Formula	Symmetry	System	Functional	Result
FeNi6Al	P4/mmm, tetragonal	-	PBEsol+DMFT	largest long-lived d-shell local moment in the paramagnetic state 2.481 Bohr magnetons; largest unscreened (instantaneous) d-shell local moment 2.727 Bohr magnetons
YVOSe2	C2/m, monoclinic	substitutional Ca on the Y site, 1 out of 6	PBEsol+DMFT	largest long-lived d-shell local moment in the paramagnetic state 2.073 Bohr magnetons; largest unscreened (instantaneous) d-shell local moment 2.453 Bohr magnetons
Co2Ge3O8(100)	C2/m, monoclinic	14.3 Å slab	PBEsol+DMFT	largest long-lived d-shell local moment in the paramagnetic state 2.915 Bohr magnetons; largest unscreened (instantaneous) d-shell local moment 2.931 Bohr magnetons
TiCoPtAl	R3m	-	PBEsol+DMFT	largest long-lived d-shell local moment in the paramagnetic state 1.225 Bohr magnetons; largest unscreened (instantaneous) d-shell local moment 1.651 Bohr magnetons
Nb4BC	Fdd2	-	PBEsol+DMFT	largest long-lived d-shell local moment in the paramagnetic state 0.078 Bohr magnetons; largest unscreened (instantaneous) d-shell local moment 1.699 Bohr magnetons; quasiparticle mass enhancement factor m*/m_b 1.090
ordered V3As0.75P0.25	Fm-3, cubic	-	PBEsol+DMFT	largest long-lived d-shell local moment in the paramagnetic state 0.126 Bohr magnetons; largest unscreened (instantaneous) d-shell local moment 1.851 Bohr magnetons; quasiparticle mass enhancement factor m*/m_b 1.254
YCoRuGe2	I-4m2	-	PBEsol+DMFT	largest long-lived d-shell local moment in the paramagnetic state 0.078 Bohr magnetons; largest unscreened (instantaneous) d-shell local moment 1.447 Bohr magnetons
Ta2Pd(001)	P4/nmm, tetragonal	9.3 Å slab	PBEsol+DMFT	largest long-lived d-shell local moment in the paramagnetic state 0.016 Bohr magnetons; largest unscreened (instantaneous) d-shell local moment 0.796 Bohr magnetons; quasiparticle mass enhancement factor m*/m_b 1.006
K2VBr6	C2/m, monoclinic	-	PBEsol+DMFT	largest long-lived d-shell local moment in the paramagnetic state 1.120 Bohr magnetons; largest unscreened (instantaneous) d-shell local moment 1.744 Bohr magnetons
TiNbO4	I41md	(110) surface, 7.1 Å film	PBEsol+DMFT	largest long-lived d-shell local moment in the paramagnetic state 0.260 Bohr magnetons; largest unscreened (instantaneous) d-shell local moment 1.442 Bohr magnetons; quasiparticle mass enhancement factor m*/m_b 1.194
LaNiSiN(100)	P4/nmm, tetragonal	7.6 Å slab	PBEsol+DMFT	largest long-lived d-shell local moment in the paramagnetic state 0.059 Bohr magnetons; largest unscreened (instantaneous) d-shell local moment 0.989 Bohr magnetons; quasiparticle mass enhancement factor m*/m_b 1.102
Hf2TiV2S10	P-3m1, trigonal	-	PBEsol+DMFT	largest long-lived d-shell local moment in the paramagnetic state 0.832 Bohr magnetons; largest unscreened (instantaneous) d-shell local moment 1.900 Bohr magnetons